First-principles data

Crystal & Symmetry & System & Functional & Remark & Substitutional energy [eV] \\
\hline
L12 MnPt3 & Pm-3m & Ag substituting for Mn, 1 in 8 & DFT-PBE & - & 1.57 \\
SnGe4Si7 & P1 & Sb substituting for Ge (site 1 of 4), 1 in 8 & PET-MAD-S 1.6 (machine-learned potential) & - & 0.73 \\
ordered SnS$_{1.5}$Se$_{0.5}$ & P3m1, No. 156 & arsenic atom occupying a selenium lattice site, on 1 of 4 sublattice sites & r2SCAN+D3(BJ) & doubtful: it includes the strain energy of another functional's geometry & 1.79 \\
In$_{7}$Te$_{10}$ & R32, No. 155 & antimony atom occupying a tellurium lattice site (site 2 of 5), on 1 of 20 sublattice sites & DFT (r2SCAN) & doubtful & 1.29 \\